Calculated properties

r²SCAN+rVV10 gives the reaction P-O + HCl → P-Cl + H-O of one molecule with one P-O bond in BPSG oxide with atomic ratios B/Si = 3/14 and P/Si = 2/14 (simulation cell Si28B6P4O75) (at one 1.57 Å bond picked as typical, with the attacked P bonded to 4 O, and the leaving O to 1 P and 1 Si at an angle of 123° to the bond, in the product) (remark: the glass is a bond-switching model) a distance between the attacked P and the leaving O of 2.72 Å, a separation between the P under attack and the incoming molecule's Cl of 2.00 Å, a Cl(molecule)–H(transferred) distance of 3.05 Å and a distance of the transferred hydrogen atom from the leaving oxygen atom of 0.97 Å.